Calculations on the reaction O-H* + Hf(MeCp)2Me2 → O-Hf(MeCp)2Me* + CH4 (Hf(MeCp)2Me2 = dimethylbis(methylcyclopentadienyl)hafnium) at a full inhibitor layer of bis(dimethylamino)dimethylsilane (bound by SiMe2(NMe2)2 + H* → SiC4H12N* + C2H7N; 2.1 per nm²), less one molecule per cell, on a-SiO2 slab with 4.1 surface OH per nm² (A = 1.45 nm², P = 10 Pa) with transition-state theory on r2SCAN+rVV10 (remark: not checked against measurements; one patch of a glass that a learned potential made; the reference layer relaxed to a lower form; the slab has a lower form; with estimated vibrations) yield an Arrhenius Ea of the reaction from the adsorbed state at 250 °C of 0.82 eV, a log10 of the frequency factor for reaction of the adsorbed molecule in s⁻¹ at 250 °C of 11.9, a log10 k_fwd (k_fwd in s⁻¹, adsorbed reactant) at 250 °C of 4.0, a lg(k_rev/s⁻¹), T = 250 °C of -8.9 and a log10 γ (γ = reaction probability per collision) at 250 °C of -7.0.